interstitial H near the interface of monoclinic HfO2(001) on amorphous SiO2 (5.6 Å into the monoclinic HfO2 from interface 2, bonded to 1 O at charge +1, bonded to 3 Hf at charge -1, Fermi level at the VBM of monoclinic HfO2, against H2 molecules) was studied in HISS (remark: one site in one model; the H stays a proton, with its electrons on the stack's own atoms; not checked against measurements), where its defect formation energy in charge state 0 equals 2.87 eV. Within optB88-vdW//rev-vdW-DF2, an adlayer of Cp on Si-terminated hexagonal MoSi2(10-11) (1.78 nm² cell) (remark: not checked against measurements; the surface itself rearranges) is found to have an average formation energy per adsorbate with respect to CH₄ and H₂ gases, 2.2 adsorbates/nm² of 5.46 eV, an average formation energy per adsorbate with respect to CH₄ and H₂ gases, 2.8 adsorbates/nm² of 5.52 eV, an average formation energy per adsorbate with respect to CH₄ and H₂ gases, 3.4 adsorbates/nm² of 5.52 eV, an average formation energy per adsorbate with respect to CH₄ and H₂ gases, 3.9 adsorbates/nm² of 5.59 eV, an average formation energy per adsorbate with respect to CH₄ and H₂ gases, 4.5 adsorbates/nm² of 5.68 eV and an average formation energy per adsorbate with respect to CH₄ and H₂ gases, 5.6 adsorbates/nm² of 6.12 eV. Within rev-vdW-DF2//r²SCAN+rVV10, the etch step (*Si)2(*SiCl)GeCl + HCl(g) → (*Si)2GeCl2 + *SiHCl (HCl breaking the Ge-Si dimer bond; Ge in place of the reacting Si atom) on Si(100)-(2×1):Cl with one Cl on each dimer atom (1.18 nm² cell) (remark: r2SCAN+rVV10 missed its lab check on barriers; a lower path may exist) is found to have a reaction barrier with respect to the adsorbed reactant of 1.83 eV, an ETS relative to the separated reactants of 1.66 eV and a reverse activation barrier, Ea,rev of 1.34 eV. the gas-phase reaction Cu(OEt) → Cu(OH) + C2H4 was studied in ωB97M(2)//PBE0-D3(BJ) (remark: not checked against measurements), where its enthalpy of activation, ΔH‡, at T = 298 K for one step equals 228.2 kJ/mol. Within B3LYP-D4/C-PCM, the aqueous oxidation of the Si-Si bond of Si(OSiH3)3-SiH3 (a cluster model of silicon under its native oxide) by HO2⁻ (3 further explicit waters, etchant at 1 mol/L, multistep oxidation) (remark: this method missed its lab check; rough, as its top isn't a saddle) is found to have a ΔG at 25 °C from the lower to the upper of the two points defining the ωB97M-V barrier of 35.3 kJ/mol. An O atom (neighbours Ga at 1.83 Å (which has 4 O), Zn at 2.03 Å (4 O), Zn at 2.03 Å (4 O), Zn at 2.22 Å (3 O); 2.85 Å from the defect) at interstitial H (charge -1; as H on metal; nearest metals Zn at 1.6 Å, Zn at 2.6 Å, Ga at 2.7 Å, Zn at 3.1 Å and In at 3.1 Å) in low-density amorphous InGaZnO₄ (5.24 g/cm³) was studied in LAK on r²SCAN geometries (remark: such values missed their lab check; a learned potential made the glass; usually not the lowest form at this charge), where its ¹⁷O quadrupole coupling C_Q (eQV_zz/h) equals 3.03 MHz and its η (EFG) equals 0.72. Within optB88-vdW//rev-vdW-DF2, the reaction AlH2(N(CH3)3)* → AlH2* + N(CH3)3* on Al/Sc-terminated Al3Sc(111) (remark: this method puts whole depositions too far uphill) is found to have a reaction energy with each species adsorbed separately of 0.04 eV. Sb on Ir's site at the 1/2⟨110⟩ 60° dislocation in Ir (space group Fm-3m) (Burgers vector 1/2⟨110⟩, line along ⟨110⟩, glide plane (111), one defect per 8.1 Å of line) was studied in GGA-PBEsol, where its nearest-neighbor distance of Sb in the bulk equals 2.72 Å and its Löwdin charge of Sb in the bulk equals 0.18 e. TiCl4 adsorbed on a full inhibitor layer of aniline (bound by aniline → C6H6N* + ½ H2; 4.5 per nm²), less one molecule per cell, on bare TiN(100) (1.78 nm² cell) was studied in transition-state theory on r²SCAN+rVV10 (remark: not checked against measurements; with estimated vibrations), where its Arrhenius activation energy of molecular desorption at 250 °C equals 2.68 eV, its log10(A_des / s⁻¹) for molecular desorption at 250 °C equals 18.2, its log10(k_des/s⁻¹) for molecular desorption at 150 °C equals -13.8, its log10(k_des/s⁻¹) for molecular desorption at 250 °C equals -7.6 and its log10(k_des/s⁻¹) for molecular desorption at 350 °C equals -3.5. Within r²SCAN+rVV10, the 180-degree domain wall lying in (010) in ferroelectric Pca21 Hf₀.₉₈₂Si₀.₀₁₈O₂ (with the tetragonal pattern reversed and the polar layers in register, which is locally Pbca, one random arrangement of 168 sites) (remark: not checked against measurements) is found to have a DW energy of -37 mJ/m². Ru on Ga's site in wurtzite GaN (space group P63mc) (net spin 0 μB at charge +1 and 1 μB at charge 0) was studied in HISS (remark: such barriers missed their lab check, and real ones can be far lower), where its Marcus barrier height for electron trapping at the defect with charge +1 equals 0.18 eV, its ΔEb for hole capture, q = 0 (classical, from potential energy curves along the configuration coordinate) equals 1.32 eV and its hole capture barrier from Marcus theory (initial charge state 0) equals 1.13 eV. Within ωB97M-V without VV10//ωB97X-D3(BJ), gaseous Rh(allyl)2 (name: bis(allyl)rhodium) is found to have a dipole moment of 0.41 D.